We ran LC-ωPBE-D3(BJ)/SMD//B3LYP-D4 with no outer waters and a literature proton hydration energy on the aqueous half-reaction [Ce(C2O4)(H2O)6]²⁺ + H2O + e⁻ ⇌ [Ce(C2O4)(H2O)7]⁺ (ligand, in any protonation state: oxalate) (remark: the same calculation in ωB97M-V/SMD missed its lab check; the method's mean absolute error on like measurements is 0.44 V) and found that its standard electrode potential relative to the standard hydrogen electrode (SHE) is 2.39 V. When the aqueous half-reaction [Ce(C2H6O7P2)(H2O)7]²⁺ + e⁻ ⇌ [Ce(C2H6O7P2)(H2O)6]⁺ + H2O (ligand, in any protonation state: 1-hydroxyethane-1,1-diphosphonate) is calculated with r²SCAN-D4/SMD//B3LYP-D4 with 12 explicit outer waters (remark: the method's mean absolute error on like measurements is 0.30 V; Ce's f orbital was held fixed, which can move it by several kJ/mol), the standard electrode potential relative to the standard hydrogen electrode (SHE) is 0.93 V. When the [WOF5]¹⁻/²⁻ couple in aqueous solution is calculated with ωB97M-V/SMD//B3LYP-D4 with no outer waters and a literature proton hydration energy (remark: this method missed its lab check; the method's mean absolute error on like measurements is 0.49 V), the standard electrode potential relative to the standard hydrogen electrode (SHE) is -0.21 V. We ran r²SCAN-D4/SMD//B3LYP-D4 with 12 explicit outer waters on the aqueous half-reaction [TeOF3(OH)2]⁻ + 2 H⁺ + 2 e⁻ ⇌ [TeF3(OH)2]⁻ + H2O (remark: the method's mean absolute error on like measurements is 0.30 V) and found that its standard electrode potential relative to the standard hydrogen electrode (SHE) is 1.02 V. When the electrode reaction [WO2F2(OH)2]²⁻ + e⁻ ⇄ [WO2F2(OH)2]³⁻ (aqueous) is calculated with ωB97M-V/SMD//B3LYP-D4 with 12 explicit outer waters (remark: the method's mean absolute error on like measurements is 0.19 V; a structure keeps a stray imaginary mode), the standard electrode potential relative to the standard hydrogen electrode (SHE) is -1.52 V. When the aqueous half-reaction [TeO2F4]²⁻ + 2 H⁺ + 2 e⁻ ⇌ [TeOF4]²⁻ + H2O is calculated with ωB97M-V/SMD//B3LYP-D4 with no outer waters (remark: this method missed its lab check; the method's mean absolute error on like measurements is 0.49 V), the standard electrode potential relative to the standard hydrogen electrode (SHE) is 1.13 V. We ran LC-ωPBE-D3(BJ)/SMD//B3LYP-D4 with no outer waters on the aqueous [WO2Cl2(OH)2]²⁻/[WOCl2(OH)3]²⁻ redox pair with addition of one H⁺ (remark: the same calculation in ωB97M-V/SMD missed its lab check; the method's mean absolute error on like measurements is 0.44 V) and found that its standard electrode potential relative to the standard hydrogen electrode (SHE) is -0.36 V. When the aqueous [Mn(NH3)5(H2O)]³⁺/²⁺ couple is calculated with ωB97M-V/SMD//B3LYP-D4 with 12 explicit outer waters (remark: the method's mean absolute error on like measurements is 0.19 V), the standard electrode potential relative to the standard hydrogen electrode (SHE) is 0.88 V.